Calculated properties

When Au (fcc, Fm-3m) is measured, the mean surface energy is 1.4 J/m². According to WC, the (1 1 1) surface of gold (Au) (film 11.8 angstroms in thickness) has an E_surf of 0.97 J m-2. According to MS2, the (11-20) surface of MgGeN2 [P3m1] (9.6 Å film) (remark: doubtful: it includes the strain energy of another functional's geometry) has an E_surf of 1.23 J m-2.